At the DFT-r2SCAN level, CsNO2 (space group P3_121, trigonal) shows a shear modulus of 3 GPa and a Young's modulus of 7 GPa.